We ran revPBE on an ultrathin sheet of TiWSe3Te (+1.5% biaxial strain in its plane) (remark: doubtful) and found that its work function φ is 5.38 eV. We ran PBE+U on Cr2La2O7 (Cc, monoclinic) and found that its theoretical k-mesh bandgap (can be wider than the actual bandgap, values under 0.1 eV given as 0) is 0.74 eV. In experiments on unstrained AlSb (F-43m), the hole mass is 0.4 m_e. When AlSb (F-43m) (+3% biaxial strain in the (001) plane, other dimensions held) is calculated with SCAN, the orientationally averaged effective hole mass (harmonic average) is 0.158 m_e, the energy relative to the unstrained structure is 19.63 meV per atom and the direction-averaged in-plane stress σ_ip (positive for tension) is 3.360 GPa. We ran DFT-LDA on vacancy-ordered double perovskite cesium chlorostannate (Fm-3m, cubic) and found that its polycrystalline shear modulus in the Voigt-Reuss-Hill approximation is 10.70 GPa, its modulus of elasticity (Hill average) is 27.45 GPa, its elastic stiffness coefficient c11 is 30.79 GPa, its elastic stiffness coefficient c12 is 16.10 GPa and its elastic stiffness coefficient c44 is 13.78 GPa. When ZrTiO4 (zirconium titanate) (P21/m, monoclinic) (at 15 GPa) is calculated with DFT (PBEsol), the mean atomic volume is 9.9 Å³/atom. We ran DFT (PBEsol) on Ti2ZrPb3O9 (Pm, monoclinic) (+1% biaxial strain in the (010) plane) (remark: doubtful) and found that its maximum first-shell bond length around titanium is 2.267 Å. We ran rSCAN on Pt4Ni2Ge2Si (Amm2) (-1% biaxial strain in the (001) plane) and found that its electronic density of states near the Fermi level (within about 0.2 eV) is 0.217 states/eV per atom. When HfZrNbS6 (P3m1) (-1.2% biaxial strain in the (0001) plane) is calculated with PBE+D3(BJ), the electronic density of states near the Fermi level (within about 0.2 eV) is 0.287 states/eV per atom, the energy relative to the unstrained structure is 3.444 meV per atom and the direction-averaged in-plane stress σ_ip (positive for tension) is -2.175 GPa. When GaFe3B (Pm-3m, cubic) (on the lattice of Fe3GaN) is calculated with r2SCAN meta-GGA, the net magnetic moment μ is 1.11 μB per atom. We ran DFT (PBEsol) on CuAuTi2Si4 (P-4m2, tetragonal) and found that its mean atomic volume is 14.2 Å³/atom. When ZnPt3O6 (Cmmm, orthorhombic) (+0.5% uniaxial strain along [100]) is calculated with r2SCAN meta-GGA (remark: doubtful), the conduction-band effective mass is 0.66 m_e. We ran r²SCAN+rVV10 on CSi3O8 (P3m1, trigonal) (remark: doubtful) and found that its orientationally averaged effective hole mass (harmonic average) is 1.341 m_e.